{"compound": "InSb3Se6", "space_group": "P2_1/m, monoclinic", "method": "r2SCAN+rVV10", "electron DOS mass [m0]": 0.66, "hole density-of-states effective mass [m0]": 2.68, "minimum interband spacing to the next-higher band over near-edge electron states [eV]": 0.35, "effective electron mass mn* in the direction of lowest mass [m0]": 0.19, "electron effective mass in the heaviest direction [m0]": 3.64, "energy separation between the CBM and the opposite-spin conduction band edge [eV]": 0.00}